DFT results

Mn2FeGe5 (P-4n2); r2SCAN meta-GGA; crystallographic density Dx 7.59 g/cm3; energy above the convex hull of competing phases 165 meV per atom; cohesive energy 3.75 eV/atom; total DOS at the Fermi energy 0.03 per eV per atom